Computed values

[HSE06] Cs2AuP (Cmcm): G_Hill = 4.88 GPa, Hill-averaged Young's modulus = 13.39 GPa, Poisson's ratio (Voigt–Reuss–Hill average) = 0.370, longitudinal sound speed in the polycrystalline material = 2.033 km s⁻¹, isotropic aggregate V_S = 0.922 km s⁻¹, Debye temperature from elastic constants = 94.02 K